Simulation summary

The point defect In<sub>Fe</sub> in monoclinic LiSr<sub>2</sub>Fe<sub>2</sub>N<sub>3</sub> (C2/c, no. 15) (1 in 8) was studied in r²SCAN+rVV10, where its net spin moment of the cell equals 3 μB and its largest spin moment on one atom equals 2.921 μB.

Within LAK, the point defect Mg<sub>Pb</sub> in scrutinyite (lead dioxide) (12.5% Mg) is found to have a net spin moment of the cell of 2.03 μB and a largest spin moment on one atom of 0.456 μB.

Zr substituting for Sc in ScCu2O4 (C2/c) (1 in 4) was studied in hybrid DFT (HSE06), where its net spin moment of the cell equals 5 μB and its largest spin moment on one atom equals 0.682 μB.

Within AK13, the point defect Be<sub>Sn</sub> in orthorhombic cadmium stannate (1 in 4) is found to have a net spin moment of the cell of 0.000 μB and a largest spin moment on one atom of 0.508 μB.

Within PBEsol+D3, a neutral Zn vacancy (site 6 of 7) in HgZn7S6Se2 (P3m1) (48-atom cell) (remark: doubtful: the moment doesn't fit the electron count, so bands are partly filled on this k-mesh) is found to have a net spin moment of the cell of 0.645 μB and a largest spin moment on one atom of 0.077 μB.

A neutral As vacancy (next to 4 Ga) in InGa3P2As2 (Pmm2) (32-atom cell) was studied in DD-r²SCANH (remark: doubtful), where its net spin moment of the cell equals 0.500 μB and its largest spin moment on one atom equals 0.083 μB.

The neutral point defect O<sub>i</sub> in orthorhombic Rb<sub>2</sub>Mn<sub>3</sub>S<sub>4</sub> (Ibam, no. 72) (36-atom cell) was studied in SOGGA11 (remark: not the ground state), where its net spin moment of the cell equals 58 μB and its largest spin moment on one atom equals 4.317 μB.

The point defect Fe<sub>P</sub> in orthorhombic AgCu<sub>2</sub>PS<sub>4</sub> (Pmn2<sub>1</sub>, no. 31) (1 in 4) was studied in DFT-PBEsol, where its net spin moment of the cell equals 3 μB and its largest spin moment on one atom equals 2.306 μB.

The point defect Re<sub>Sr</sub> (8-fold site) in orthorhombic strontium hafnate (SrHfO<sub>3</sub>) (Cmcm, no. 63) (1 in 8) was studied in WC, where its net spin moment of the cell equals 3 μB and its largest spin moment on one atom equals 2.433 μB.

The point defect Cu<sub>Co</sub> in tetragonal IrCoZn (I4mm, no. 107) (1 in 9) was studied in DFT-PBEsol (remark: doubtful), where its net spin moment of the cell equals 8.609 μB.

The point defect N<sub>O</sub> (site 1 of 3) in rhombohedral zinc metasilicate (ZnSiO<sub>3</sub>) (R3m, no. 160) (4.76% N) was studied in vdW-DF2, where its net spin moment of the cell equals 1 μB and its largest spin moment on one atom equals 0.512 μB.

The neutral point defect Vac<sub>O</sub> (next to 1 Mo) in tetragonal TiV<sub>2</sub>MoO<sub>10</sub> (P4, no. 75) (28-atom cell) was studied in r²SCAN+rVV10, where its net spin moment of the cell equals 2 μB.